* ZnGaAlO4 (Imma, No. 74), Au substitutional on Zn (Au_Zn), sublattice concentration 1/4: DFT-LDA (remark: doubtful: the moment doesn't fit the electron count, so bands are partly filled on this k-mesh) net spin moment of the cell 0.695 μB, largest spin moment on one atom 0.323 μB